Task: estimate the HSE06 result for Al2SiTe (I-42d, no. 122) (strained +1.5% in shear between [001] and [100]) (remark: without LO-TO splitting).
Answer: maximum zone-center phonon frequency (no LO-TO splitting) 475 1/cm

Q: What does mBEEF give for VMg3Se4 (P-43m, no. 215)?
A: The total magnetic moment per atom is 0.38 Bohr magnetons per atom.

Task: estimate the r²SCAN result for MnCo (Pmma, no. 51).
Answer: lattice parameter a 3.891 Å, b lattice parameter 2.413 Å, unit cell dimension c 4.287 Å, density 9.397 g/cm³, mean nearest-neighbour (NN) spacing 2.393 Å and shortest Mn nearest-neighbour distance 2.391 Å

Task: estimate the vdW-DF-C09 result for Ni10SnGe (C2/m).
Answer: total magnetic moment per atom 0.13 Bohr magnetons per atom

Task: estimate the r²SCAN result for Ga2Sc2BN5 (Imm2, no. 44).
Answer: atomic volume 11.3 Å^3/atom

Q: What does N12 give for HfAu2Al (Fm-3m, no. 225)?
A: The density of states N(E) averaged over approximately EF ± 0.2 eV is 0.307 states/eV per atom and the mean Fermi speed is 7.916 10⁵ m/s.

Task: estimate the LDA result for SrCa2S3 (P-3m1).
Answer: atomic volume 23.0 Å^3/atom

Q: What does r2SCAN+rVV10 give for Mg3Pd6Ag2Au (C2/m, no. 12)?
A: The calculated energy gap is 0.00 eV.

Task: estimate the PBEsol+DMFT result for CoCrF6 (R-3, no. 148) (remark: not the ground state).
Answer: largest screened d-shell local moment in the paramagnetic phase 3.868 Bohr magnetons and maximum short-time (τ = 0) d-shell moment 3.884 Bohr magnetons

Task: estimate the MACE-MPA-0 (machine-learned potential) result for NaMg2GaO4 (I-42m, no. 121).
Answer: heat of formation -2.36 eV per atom

Task: estimate the r2SCAN+rVV10 result for SnGeO2 (Pc).
Answer: average distance from Ge to its 3 nearest neighbors 1.915 Å and average distance from Sn to its 3 nearest neighbors 2.136 Å

Q: What does HSE06 give for Ba2IrO4 (I4/mmm, no. 139) (ε_[110] = -1%, uniaxial)?
A: The atomic volume is 15.1 Å^3/atom.